First-principles data

At the PBEsol level, the (010) Hg2MgSSe2 surface (Cmc21) (7.3 Å film) shows an IP of 5.71 eV.
At the HSE12 level, the (11-20) LaLi2NaP2 surface (P-3m1) (4.3 Å film) shows an IP of 4.15 eV.
At the HSE06 level, the (110) CrCs2F6 surface (Fm-3m) (12.6 Å film) shows an IP of 8.47 eV.
According to HSE12, a sheet of PdGeSe4 has an IP of 6.26 eV.
According to HSE06, the (010) AuAgK2S2 surface (C2/m) (12.6 Å film) has an IP of 5.20 eV.
At the PBEsol+D3(BJ) level, the (100) surface of MgHg2Zn2Se5 (I-4m2) (8.3 Å film) shows an IP of 5.55 eV.
According to r2SCAN, the (100) lanthanum ytterbium oxide perovskite surface (6.0 Å film) (remark: 4f levels left out) has an IP of 5.44 eV.
At the PBEsol level, the (110) strontium orthogermanate surface (P21/m) (7.9 Å film) shows an IP of 4.09 eV.
At the PBEsol level, the (100) PdNa2Se2 surface (Cmc21) (7.4 Å film) shows an IP of 3.75 eV.
At the HSE06 level, the (001) AuCsSe3 surface (C2/c) (10.6 Å film) shows an IP of 5.48 eV.
According to HISS, the (110) GeSi2 surface (I41/amd) (8.3 Å film, hydrogen-capped) has an IP of 5.64 eV.
At the r2SCAN level, the (11-20) ordered CdS0.5Se0.5 surface (P3m1) (8.4 Å film) shows an IP of 6.25 eV.
At the HSE06 level, a sheet of VPt3S2Se6 shows an IP of 5.93 eV.
At the HSE06 level, the (11-20) CrMgRbBr6 surface (P312) (6.6 Å film) shows an IP of 7.62 eV.
At the PBEsol level, the (010) Al6PAs5 surface (Cm) (6.0 Å film) shows an IP of 5.45 eV.
According to HSE06, the (001) ordered Sn0.5Ge0.5 surface (Pmma) (12.3 Å film, hydrogen-capped) has an IP of 4.90 eV.